DFT results

FePtNi5 [R3m, rhombohedral] was studied in vdW-DF2, where its N(E) within ~0.4 eV of EF equals 1.259 states/eV per atom, its DOS spin polarization near EF equals -61.18 % and its maximum site-projected spin moment equals 2.602 μB.

Within r2SCAN meta-GGA, NbBC [P-6m2, hexagonal] is found to have a N(E) within ~0.4 eV of EF of 0.340 states/eV per atom.

Within WC, Nb3Co [Pm-3n, cubic] is found to have a mean atomic volume of 16 A^3/atom.

Y8Si5As [I-4, tetragonal] was studied in DFT (PBEsol), where its N(E) within ~0.4 eV of EF equals 0.576 states/eV per atom.

Bi substituting for Pd in PdSnF6 [P-31c] (16.7% Bi) was studied in r2SCAN meta-GGA, where its unit-cell edge length a equals 5.204 angstrom, its unit cell dimension c equals 9.945 angstrom, its mean dopant-site bond length (CN = 6) equals 2.272 angstrom and its change in average atomic volume equals 4.837 %.

Within HSE06 hybrid DFT, the (11-20) surface of V2NAs [P63/mmc] (6.1 Å film) is found to have a calculated bandgap of 0.0 eV.

Within HSE06 hybrid DFT, a substitutional chlorine impurity at the oxygen site (Cl_O) in Cs3TeO3F3 [R3, rhombohedral] (1 of 9 replaced) is found to have a calculated width of the largest electronic gap close to EF of 2.086 eV, a calculated HOMO-LUMO gap of 1.696 eV, a total spin magnetic moment of the cell of 1 μB and a maximum site-projected spin moment of 0.161 μB.

Within HISS, a neutral vacant iron site (Va_Fe) in Ba3LaFe2O9 [P-3m1, trigonal] (30-atom simulation cell) is found to have a total spin magnetic moment of the cell of 12 μB and a maximum site-projected spin moment of 3.082 μB.

Within HISS, a (110) slab of Sr2Ru3O8 [C2/m, monoclinic] (slab thickness = 16.2 Å) is found to have a maximum site-projected spin moment of 1.444 μB.

Within r2SCAN meta-GGA, Sn3Si2C [Cm, monoclinic] is found to have a mean nearest-neighbor distance dNN(Sn) of 2.417 angstrom.

A (11-20) slab of Nb2CuCS2 [P3m1, trigonal] (slab thickness = 5.0 Å) was studied in HSEsol, where its N(E) within ~0.2 eV of EF equals 0.217 states/eV per atom.

Mg3Pd3Ga2 [Cmcm] was studied in r2SCAN meta-GGA, where its E_f equals -0.6 eV per atom.

A substitutional iron impurity at the aluminum site (Fe_Al) (3-fold site) in NiAl3 [Pnma, orthorhombic] (x_Fe = 4.17%) was studied in r2SCAN meta-GGA, where its N(E) within ~0.4 eV of EF equals 0.316 states/eV per atom, its DOS spin polarization near EF equals -6.88 %, its total spin magnetic moment of the cell equals 2.649 μB and its maximum site-projected spin moment equals 2.701 μB.

A neutral vacant lead site (Va_Pb) (site 1 of 3) in MgPb3S3Se [P1, triclinic] (32-atom cell, chemical potentials of the pure elements) was studied in r2SCAN+rVV10, where its defect formation energy equals 2.5 eV.

A neutral tantalum-on-cobalt antisite (Ta_Co) in TaRhCoZn [F-43m, cubic] (32-atom cell, chemical potentials of the pure elements) was studied in r2SCAN meta-GGA (remark: doubtful), where its defect formation energy equals 1.2 eV.

Within HSE06 hybrid DFT, a (100) slab of orthorhombic FeS2 (slab thickness = 11.0 Å) (remark: doubtful) is found to have a work function Φ of 4.8 eV.

Within DFT (PBEsol), a substitutional germanium impurity at the silicon site (Ge_Si) (5-fold site) in La2Pt4CuSi3 [C222, orthorhombic] (1 of 9 replaced) is found to have a N(E) within ~0.4 eV of EF of 0.543 states/eV per atom.

Within HSE06 hybrid DFT, a (11-20) slab of C40 TaSi2 (slab thickness = 5.6 Å) (remark: doubtful: it includes the strain energy of another functional's geometry) is found to have a surface energy per unit area of 2.6 J/m².

A (100) slab of U2Fe2Sn [P4/mbm, tetragonal] (slab thickness = 10.8 Å) was studied in DFT (PBEsol), where its work function Φ equals 3.5 eV.

TiRhPdCu [Pmmm, orthorhombic] was studied in DFT (PBEsol), where its N(E) within ~0.4 eV of EF equals 0.399 states/eV per atom.

Within PET-OMat-S (machine-learned potential), a (101) slab of Fe2Co4CGe2 [I4/mmm, tetragonal] (slab thickness = 8.3 Å) is found to have a surface energy per unit area of 1.6 J/m².

Within r2SCAN meta-GGA, a neutral vacant silver site (Va_Ag) in CaAg2Cu9 [C2/m, monoclinic] (36-atom simulation cell) is found to have a N(E) within ~0.4 eV of EF of 0.320 states/eV per atom.

Within r2SCAN meta-GGA, Au substituting for Pd in WIr2Pd [P-6m2] (under +0.75% of biaxial strain in the (0001) plane, 25% Au) is found to have a N(E) within ~0.4 eV of EF of 0.560 states/eV per atom.

A substitutional arsenic impurity at the selenium site (As_Se) (next to 3 Cu and 1 Hf) in Cu2HfSe2Te [P-1, triclinic] (1 of 8 replaced) was studied in DFT (PBEsol), where its substitution energy E_sub equals 1.5 eV.